Calculated properties

La9In3O2 (P-3m1), neutral La vacancy (13-fold site), 28-atom cell, from the pure elements
functional: DFT-HSE06
remark: doubtful: it includes the strain energy of another functional's geometry
formation energy: 1.27 eV